Simulation summary

r2SCAN+U run on KGe2VO6 (C2/c) finished: largest atom-resolved magnetic moment = 1.56 Bohr magnetons, saturation magnetisation μ_0M_s = 0.19 T, ferromagnetic stabilization energy relative to the lowest competing magnetic order = 1 meV per magnetic atom